First-principles data

At the transition-state theory on HSE06-D3(BJ)//r2SCAN+rVV10 level, the reaction O-H* + WCl6 → O-WCl5* + HCl (first ligand exchange) on SiO2(101) (α-cristobalite, 4.9 single silanols/nm²) (simulation cell of area 1.63 nm²) (remark: r2SCAN+rVV10 missed its lab check on barriers; a lower path may exist) shows a log10(r/s⁻¹) per free site from the gas at 1 Torr and 100 °C of -2.3, a log10(r/s⁻¹) per free site from the gas at 1 Torr and 200 °C of -1.8, a log10(r/s⁻¹) per free site from the gas at 1 Torr and 300 °C of -1.4, a log10(r/s⁻¹) per free site from the gas at 1 Torr and 400 °C of -1.1, a common logarithm of the rate coefficient in s⁻¹ for reaction from the adsorbed state at T = 100 °C of 1.2 and a common logarithm of the rate coefficient in s⁻¹ for reaction from the adsorbed state at T = 200 °C of 3.4. At the transition-state theory on rev-vdW-DF2//r2SCAN+rVV10 level, the reaction SiH3Cl(g) → SiH2Cl* + H* (dissociative adsorption) at neighbouring atoms of two dimers in one row (bare Si and bare Si) on otherwise H-terminated Si(001)-(2×1) (surface supercell of 2.36 nm²) (remark: r2SCAN+rVV10 missed its lab check on barriers; a barrierless path may exist) shows a log10(rate/s⁻¹) per free site from the gas at 1 Torr, 1000 °C of 4.5.